Computed values

At the HSE06 + transition-state theory with a kT/h prefactor level, a Si dangling bond (backed by two O and one Ge) near the interface of SiO2 on Ge(001) (1.1 Å into the amorphous SiO2 from interface 2, total charge 0, reaction: Si• + HCl → Si-Cl + H) (remark: one path at one site in one model; the products have a lower arrangement; not checked against measurements) shows a log10(k_reverse [s⁻¹]) at 125 °C, incl. ZPE of 9.7 and a log10(k_reverse [s⁻¹]) at 400 °C, incl. ZPE of 11.3. According to r2SCAN+rVV10, t-ZrO₂:Ho (P42/nmc) with 18.8% Ho on the cation sublattice and 4.69% charge-compensating V_O on the O sublattice (stress-free, one quasi-random Zr26Ho6O61 cell) (remark: not checked against measurements; nearer to cubic than to tetragonal) has a tr(ε∞)/3 of 4.89. According to HSE06, N_O in amorphous Ga-Zn oxide (Ga:Zn = 5:1) (remark: a learned potential made the glass; not checked against measurements, and a related check on crystals missed) has a standard deviation of the ε(+1/-1) transition level across defect sites of 0.28 eV and a standard deviation across defect sites of the +1/-1 thermodynamic transition level measured from the valence band edge of 0.29 eV. At the HSE06 level, a complex of H at an interstitial site and Y-site Al in bixbyite yttrium sesquioxide (charge +2, spin 1/2, on the Y site with 6 O at a mean 2.28 Å, about C1 symmetry, nucleus: Y with 6 O at 2.23 to 2.37 Å, 2.25 Å from the atom with the most spin) (remark: the isotropic part lacks core polarization) shows an A_iso(⁸⁹Y) of 8.53 MHz and an Y-89 axial HFCC b (A∥ = a_iso + 2b) of 0.18 MHz.